formula & symmetry & system & method & remark & result \\
\hline
GaP (F-43m) at a substitutional Tl doping level of 7.7×10²⁰ cm⁻³ (Ga-site dopant fraction x = 3.12%) & - & periodic array of neutral dopants, at the undoped r2SCAN lattice, no spin-orbit coupling & r²SCAN & not checked against measurements & VBM energy of the doped crystal relative to the pristine VBM, after alignment at the host cores 0.036 eV; unfolded spectral weight of the valence band maximum 97 %; VBM weight on Tl 1.7 %; change in CBM energy due to doping, with the host atom cores as reference 0.001 eV; retained spectral weight at the conduction band minimum (CBM) 97 %; Tl contribution to the conduction band minimum 3.2 % \\
InP & F-43m & ordered alloy with Be on 1 of 8 In sites, neutral In7BeP8 cell of symmetry F-43m & r²SCAN & good to about 1 Å³ & volume difference from the pure host crystal per beryllium atom -24.1 Å^3 \\
germanium (space group Fd-3m) substitutionally doped with zinc to 3.4×10²⁰ atoms/cm³ (0.781 atomic percent) & - & periodic array of neutral dopants, at the undoped r2SCAN lattice, no spin-orbit coupling, conduction band edge taken at L & TASK on r2SCAN geometries & not checked against measurements & number of free holes per dopant atom 2 \\
gas-phase abstraction SiH(N(CH3)2)3 + CH3 → SiH(N(CH2)(CH3))(N(CH3)2)2 + CH4 & - & - & transition-state theory with Eckart tunneling on PBE0-D3(BJ)//ωB97X-D3(BJ) & - & log₁₀[k$_{∞}$(100 °C)/(cm³ molec⁻¹ s⁻¹)] -15.3; log₁₀[k$_{∞}$(200 °C)/(cm³ molec⁻¹ s⁻¹)] -14.9; log₁₀[k$_{∞}$(300 °C)/(cm³ molec⁻¹ s⁻¹)] -14.6; log₁₀[k$_{∞}$(400 °C)/(cm³ molec⁻¹ s⁻¹)] -14.3 \\
m-HfO$_{2}$ & - & pair made of Mg at the Hf position and Ta at the Hf position ($\mathrm{Mg_{Hf}}$–$\mathrm{Ta_{Hf}}$), charge 0, spin 1/2, about C1 symmetry, nucleus: O with 3 Hf at 2.03 to 2.15 Å, 2.81 Å from the atom with the most spin & r2SCAN on HSE06 geometries & this charge is never the stable one & ¹⁷O quadrupole coupling constant -1.19 MHz; site spin magnetisation (Voronoi-cell integration) 0.051 electrons \\
amorphous HfO2 on amorphous In2O3 & - & O atom (bonded to 1 S at 1.64 Å and 2 Hf at 2.10 to 2.29 Å; bonded to the added S; 1.7 Å into the amorphous HfO2 from the interface) at an O vacancy with added S (charge +2; 2.6 Å into the amorphous HfO2 from the interface) in a stack & PBEsol ΔSCF on HSE06 geometries & atoms' shifts narrowly missed their lab check; one small model of the interface; includes a wider rearrangement of the stack; includes this model's interface dipole & O 1s core-level shift with respect to the mean binding energy in the interior of a-In$_{2}$O$_{3}$ without the defect 1.89 eV; initial-state term of the O 1s XPS chemical shift, measured from the mean peak position within the amorphous In$_{2}$O$_{3}$ layer of the model without the defect 1.34 eV; final-state term in ΔE$_{B}$(O 1s), taking the interior mean of the defect-free amorphous In$_{2}$O$_{3}$ as zero 0.55 eV \\
ZrO2 & P42/nmc & (100) surface, tetragonal structure, 18.0 Å slab, relaxed in the 1×1 cell, cut between atomic planes 1.80 Å apart, with Zr and O outermost on both sides, for the O atom 1.83 Å below the outermost atom & r²SCAN & may depend on the slab's thickness & outward displacement from the ideal bulk position 0.14 Å; displacement parallel to the surface from the ideal bulk site 0.55 Å; net Bader charge -1.30 e; d$_{min}$(O-Zr) 2.023 Å \\
non-crystalline SiO$_{2}$ having 1.4 free OH groups per nm² of surface & - & one impact of a neutral 25 eV Kr atom, incident along the normal, aimed at a point 0.1 Å from the highest Si atom, on a line that passes 1.28 Å from O at the top and 1.96 Å from H 0.1 Å above the top, slab at 0 K, depths below the host's highest atom, negative above it & r2SCAN molecular dynamics & the total energy wasn't well conserved; one trajectory, not a mean; a learned potential made the glass & projectile kinetic energy at 121.3 fs 0.34 eV; projectile kinetic energy at 161.8 fs 0.36 eV; projectile kinetic energy at 203.2 fs 0.42 eV; projectile kinetic energy at 284 fs 0.51 eV; projectile kinetic energy at 324.5 fs 0.53 eV \\
substitutional Ti on the W site in amorphous Ni$_{55}$W$_{45}$ & - & mean over sites & RPBE on r2SCAN geometries & not checked against measurements; a learned potential made the glass; only 1 site gave a value & formation energy of the substitutional atom, bulk Ti and W references -0.74 eV \\
IrO2 & P42/mnm & P migration by the interstitial mechanism, in the fastest direction, along [001] & r2SCAN+rVV10 + harmonic transition-state theory on rescaled r2SCAN geometries and vibrations & not checked against measurements; one saddle of the network is mostly a move of host atoms, with an assumed prefactor; most of the impurity would be trapped at vacancies, so a measured diffusivity would be lower; reaching this path from the most stable site may cost more & log10 of the diffusion coefficient in m²/s at 100 °C -37.2; log10 of the diffusion coefficient in m²/s at 400 °C -23.5; log10 of the diffusion coefficient in m²/s at 800 °C -17.1; Arrhenius activation energy E$_{a}$ of diffusion at 400 °C 2.29 eV; log10 of the diffusion pre-exponential factor D$_{0}$ (m²/s) at 400 °C -6.4 \\
Ti$_{5}$Si$_{3}$ & P6$_{3}$/mcm & N interstitial defect ($\mathrm{N_{i}}$), most stable site, N next to 6 Ti, N taken from N2 gas & PBEsol on rescaled r2SCAN geometries & not checked against measurements & energy of solution ΔE$_{sol}$ (ZPE not included) -4.06 eV; ΔE$_{sol}$ (with r2SCAN ZPE correction) -4.05 eV \\
reaction of [La(HSO$_{4}$)(H$_{2}$O)$_{7}$]²⁺ with H$_{2}$O in water to give [La(SO$_{4}$)(H$_{2}$O)$_{8}$]⁺ and H⁺ & - & ligand, in any protonation state: sulfate & ωB97M-V/C-PCM//B3LYP-D4 with no outer waters and a literature proton hydration energy & the same calculation in ωB97M-V/SMD missed its lab check & ionisation constant pKa at 25 °C -7.8 \\
Hf & P6$_{3}$/mmc & vacancy-mediated Ta diffusion, on Hf's site, paired with a vacancy of Hf & PBEsol on r2SCAN geometries & not checked against measurements & migration barrier within the (001) plane 0.98 eV; upper bound on the 3D migration barrier 1.12 eV; highest transition-state energy among the impurity hops, referenced to the ground-state impurity–vacancy complex 0.98 eV; vacancy–solute binding energy, positive for attraction 0.07 eV \\
pristine Cu(110) surface & - & reaction NH3 → NH2* + H* (dissociative adsorption), 1.08 nm² cell & transition-state theory on RPBE//r2SCAN+rVV10 & r2SCAN+rVV10 missed its lab check on barriers & base-10 logarithm of the rate constant (s⁻¹) at 400 °C, with the adsorbed state as the initial state 1.5 \\
amorphous ternary oxide containing indium and gallium in a mole ratio of 1 to 5 & - & Ga atom (bonded to 4 O; 3.75 Å from the defect) at interstitial H (charge -1; as a hydroxyl; nearest metals Ga at 2.5 Å, In at 2.7 Å, Ga at 2.7 Å, Ga at 2.9 Å and Ga at 2.9 Å) & HSE06 on r2SCAN geometries & such values missed their lab check; a learned potential made the glass; metals trap two of the electrons, and in HSE06 such forms are almost never as stable as charge +1 & ⁷¹Ga quadrupolar coupling constant C_Q -15.4 MHz \\
interstitial hydrogen in amorphous indium yttrium oxide (In:Y = 5:1) & - & Fermi level at the conduction band minimum, against ½H2 & r²SCAN & a learned potential made the glass; not checked against measurements & standard deviation of the defect formation energy across sites (q = +1) 0.23 eV; formation energy standard deviation across sites (charge -1, -1 state restricted to the hydride) 0.34 eV \\
amorphous ternary oxide containing gallium and zinc in a mole ratio of 2 to 1 & - & O atom (of a hydroxyl; neighbours Zn at 2.02 Å (which has 4 O), Zn at 2.11 Å (5 O), Ga at 2.23 Å (4 O); H at 0.967 Å; 0.97 Å from the defect) at interstitial H (charge -1; as a hydroxyl; nearest metals Ga at 2.5 Å, Zn at 2.5 Å, Zn at 2.5 Å, Ga at 3.0 Å and Ga at 3.0 Å) & r²SCAN & not checked against measurements; a learned potential made the glass; metals trap two of the electrons; includes a lasting rearrangement of the glass; without the cell's charged background, about 0.2 eV higher per unit of positive charge; with the core hole its sign may differ & initial-state O 1s binding energy relative to the average for oxygen in the defect-free film -0.06 eV; O 1s binding energy shift in the initial-state approximation, relative to the same atom without the defect -0.03 eV \\
diamond cubic Si & - & pair made of a substitutional In atom and a Ni interstitial defect ($\mathrm{In_{Si}}$–$\mathrm{Ni_{i}}$), in its lowest form at each charge & HSE & - & ε(+1/0) − E$_{VBM}$ at ΔV/V = -1.5% (hydrostatic) 0.127 eV; ε(+1/0) − E$_{VBM}$ at ΔV/V = +1.5% (hydrostatic) 0.119 eV; E$_{v}$-referenced +1/0 charge-state transition energy at -2% biaxial strain in the (001) plane, most favourable orientation 0.130 eV; E$_{v}$-referenced +1/0 charge-state transition energy at +2% biaxial strain in the (001) plane, most favourable orientation 0.009 eV; thermodynamic transition level (+1/0) relative to the valence band maximum, uniaxial stress along [110] giving -1% strain, energetically preferred orientation 0.121 eV; thermodynamic transition level (+1/0) relative to the valence band maximum, uniaxial stress along [110] giving +1% strain, energetically preferred orientation 0.109 eV \\
hydroxylated anatase TiO$_{2}$(001) with 4.7 terminal OH/nm² & - & etch step *Ti + *OH + HI(g) → *Ti-I + H2O(g) (HI turning OH into H2O), 1.28 nm² cell & HSE06-D3(BJ)//r2SCAN+rVV10 & not checked against measurements & initial-state adsorption energy E$_{ads}$ (negative values indicate binding) -0.46 eV; energy of the separated products relative to the separated reactants 1.12 eV; ΔE (separated reactants → separated products, best site) -0.11 eV; final-state energy before desorption, relative to the separated reactants -0.71 eV \\
distorted form of the adsorbate-free c-TaN(100) surface & - & N atom (bonded to 2 C and Ta; one of 3 alike) of intact adsorbed Ta(NMe2)5, coverage 0.65 per nm² & PBEsol ΔSCF on r2SCAN+rVV10 geometries & its lab check passed, but had no case like this; the thin slab distorts; the surface is metastable, as it has a lower form; partly dissociated, with a bond stretched by over 18%; the slab is probably too thin, so it may be 0.4 eV off; the hole is probably overscreened in this small cell; a charge-transfer final state, so the main line may lie higher & binding energy of the N 1s photoemission line (zero at the Fermi level, calibrated using one measured line) 398.75 eV; N 1s relative binding energy (substrate line set to zero) 0.12 eV \\
periclase (MgO) & - & pair made of Ti at the Mg position and a Mg monovacancy ($\mathrm{Ti_{Mg}}$–$\mathrm{V_{Mg}}$), charge -2, spin 1, about C2v symmetry & r2SCAN on HSE06 geometries & - & total net spin on magnesium atoms 0.07 electrons; total net spin on oxygen atoms 0.26 electrons; total net spin on titanium atoms 1.67 electrons \\
a free-standing (111) film of 6 cation layers cut from polar orthorhombic (Pca21) ZrO2 & - & polar axis c, 1×2 cell, with 2 × (OH⁻ added on the positive face and H⁺ added on the negative face), doped with 2 Y for Zr and 1 O vacancy per 92 Å² cell, dopants in the outermost cation layer at the polarization's negative face & r2SCAN+rVV10 & this method missed its lab check; includes a lasting rearrangement of the host & energy of segregation from the film centre (negative if exothermic) -1.133 eV per Y \\
Ca/W co-substituted Pca2₁ ZrO$_{2}$ (Ca on 3.12% of cation sites, W on 3.12% of cation sites) & - & stress-free, one quasi-random Zr30CaWO64 cell & LDA & not checked against measurements & theoretical band gap (counting any defect levels) 2.49 eV \\
reaction of RhCl3 with PH3 to form Rh(PH2)Cl2 and HCl in the gas phase & - & - & CCSD(T)//ωB97X-D3(BJ) & the same calculation in ωB97M-V missed its lab check on transition metals' reaction enthalpies; a ground state's spin is unsure; a large T1 diagnostic & ΔH$_{r}$(T = 298 K) -78.5 kJ/mol \\
Pb2ZrTiO6 & R3m & Fe on Ti's site & DD-RSH-CAM & a charge may not be stable; this method missed its lab check on levels & ZPL (e⁻ capture at q = 0) 3.99 eV; lattice reorganization energy λ (e⁻ capture, initial q = 0) 1.25 eV; ⟨ħω⟩ (e⁻ capture, initial q = 0) 41 meV; classical electron capture barrier ΔE$_{b}$ (initial charge 0) 1.51 eV; free-to-bound emission peak (radiative electron capture, initial q = 0) 2.75 eV; emission linewidth at 300 K for electron capture by the 0 charge state 0.66 eV \\
a single W adatom on Al(111) with Mg in a quarter of its top layer & - & - & RPBE & the same calculation in r2SCAN+rVV10 missed its lab check on metal adatoms; the adatom is metastable, as it's lower once it enters or rearranges the surface; functionals disagree on its spin; the added element's arrangement is assumed & adsorption energy relative to the free atom (negative = bound) -3.877 eV \\
interstitial H near the orthorhombic HfO$_{2}$(100)/amorphous SiO$_{2}$ interface & - & 6.1 Å into the orthorhombic HfO2 from interface 2, bonded to 1 O at charge +1, bonded to 2 Hf at charge -1 & HSE & one site in one model; its depth differs with its charge; this method missed its lab check & defect charge transition energy (+1/-1) above the valence band edge of orthorhombic HfO$_{2}$ 3.99 eV; (+1/-1) transition level below the conduction band minimum of orthorhombic HfO$_{2}$ 2.04 eV; (+1/-1) charge transition level above the VBM of amorphous SiO$_{2}$ 4.39 eV; E$_{C}$ − E$_{t}$ (+1/-1, a-SiO$_{2}$) 3.08 eV \\
NH$_{2}$/NH-terminated β-Si$_{3}$N$_{4}$(0001) with 6.0 NH$_{2}$ nm⁻² and 6.0 NH nm⁻² & - & O atom (in C5CrO5; bonded to C; 5.1 Å above the adsorbate-free surface's top heavy atom) of the adsorbed product of the step Cr(CO)6 → Cr(CO)5* + CO, coverage 0.67 per nm² & r2SCAN on r2SCAN+rVV10 geometries & the product may have lower forms & initial-state Bader charge of O (no core hole) -1.17 e; atoms-in-molecules (AIM) charge on O with the core vacancy present and its charge counted -0.67 e; extra electrons in the adsorbate's Bader volumes with the core hole relative to the ground state (overestimate of charge transfer) 0.14 \\
substrate-free film of 6 cation layers cut parallel to (10$\bar{1}$0) from a wurtzite-type AlN crystal (P63mc) & - & 3×2 cell, bare, doped with 1 Sc for Al per 92 Å² cell, dopants in the middle layers & PBEsol on r2SCAN+rVV10 geometries & not checked against measurements & solution energy (taking up rock-salt ScN and giving off wurtzite AlN) 1.248 eV per Sc; magnitude of the change in the vacuum-level step ΔE$_{vac}$ due to doping 0.04 eV \\
Ru2Al3 & I4/mmm & Zr migration by the vacancy mechanism, starting from Zr on Ru's site and a vacancy of Ru, whose lowest pair has Zr moved to Al's site & RPBE on r2SCAN geometries & the same calculation in r2SCAN missed its lab check & extrinsic diffusion activation energy (fixed vacancy concentration) 2.57 eV \\
cubic Y$_{2}$O$_{3}$ & Ia$\bar{3}$ & pair made of Ca at the Y position and F at the O position ($\mathrm{Ca_{Y}}$–$\mathrm{F_{O}}$), charge 0, on the Y site with 6 O at 2.28 Å & r²SCAN & - & mean Bader charge per atom for 2 O atoms lying 2.4 Å from the defect center -1.46 e; mean Bader charge per atom for 2 O atoms lying 2.8 Å from the defect center -1.46 e; Y Bader charge (one atom, 2.8 Å from the defect center) 2.21 e; Y Bader charge (one atom, 2.9 Å from the defect center) 2.19 e; Y Bader charge (one atom, 3.2 Å from the defect center) 2.20 e; mean Bader charge per atom for 3 O atoms lying 3.5 Å from the defect center -1.47 e \\
bare Pd(111) & - & ordered monolayer of the phosphonic acid C4H11O3P (R-PO(OH)2 → RPO3H* + ½ H2, R = butyl), 3.81 molecules per nm², 1 per cell & r2SCAN+rVV10 on rev-vdW-DF2 geometries & not checked against measurements; r2SCAN+rVV10's magnetism here may be an artefact & ΔE$_{rxn}$ per molecule (vs uncoated surface + gas, negative if favourable) -1.53 eV; work function of the bare surface 5.34 eV \\